Computed values

1. rutile titanium(IV) oxide, Re_{Ti}, total magnetization (μB): 1 for q = +2, 2 for q = +1, metastable minimum for q = +1: DFT-r2SCAN (remark: depends on the cell's size; such energies were too low in their lab check) vertical photoionisation energy for electron release from charge state +1 1.26 eV
2. HfZrO4 (Pc), vacancy of O next to interstitial H, on the O site with 2 Hf + 2 Zr neighbours at a mean 2.19 Å, net spin 0 μB at charge -1 and 1 μB at charge -2, in a metastable form at charge -2: HISS (remark: such values missed their lab check) vertical photoionisation energy for electron release from charge state -2 1.34 eV
3. monoclinic hafnium(IV) oxide (P2₁/c), V_{Hf}-W_{Hf} pair, N↑ − N↓ equivalent to 0 μB at q = 0 and 1 μB at q = -1: HISS (remark: one charge is never the lowest (negative U); the host also self-traps holes; such values missed their lab check) vertical optical transition energy for hole ionization at q = 0 5.10 eV
4. bixbyite In2O3 (Ia-3), Ti on In's site next to a vacancy of In, on the In site with 6 O neighbours at a mean 2.18 Å and the In site with 6 O neighbours at a mean 2.19 Å, net spin 1 μB at charge -1 and 0 μB at charge -2, in a metastable form at charge -1: DFT-r2SCAN (remark: one charge is never the lowest (negative U); such energies were too low in their lab check) vertical photoionisation energy for electron release from charge state -2 1.26 eV
5. alpha-aluminum(III) oxide, Hᵢ-Hf_{Al} pair, total magnetization (μB): 1 for q = -1, 0 for q = -2, metastable minimum for q = -1: DFT-r2SCAN (remark: such energies were too low in their lab check) vertical photoionisation energy for electron release from charge state -2 2.69 eV, Eem for hole capture at q = -2 (vertical, if radiative) 4.47 eV
6. monoclinic zirconium(IV) oxide, Ag_{Zr}, total magnetization (μB): 1 for q = +2, 0 for q = +1, metastable minimum for q = +1: DFT-HSE06 (remark: the same atoms are lower as another defect; the host also self-traps holes; such energies were too low in their lab check) vertical optical transition energy for hole ionization at q = +2 1.50 eV
7. β-gallium sesquioxide, V_{Ga}-N_{O} pair, with the Ga site 4-coordinated by O (⟨d⟩ = 1.84 Å) and the O site 3-coordinated by Ga (⟨d⟩ = 1.91 Å), net spin moment 1 μ_B at q = +3, 0 μ_B at q = +2, q = +2 metastable: DFT-HSE06 (remark: one charge is never the lowest (negative U); the same atoms are lower as another defect; it has rearranged away from the named sites; the host also self-traps holes; such energies were too low in their lab check) vertical optical transition energy for hole ionization at q = +3 3.81 eV
8. c-boron nitride, C_{B}, N↑ − N↓ equivalent to 1 μB at q = 0 and 0 μB at q = -1: HISS (remark: one charge is never the lowest (negative U); such values missed their lab check) vertical photoionisation energy for electron release from charge state -1 4.66 eV, Eem for hole capture at q = -1 (vertical, if radiative) 1.99 eV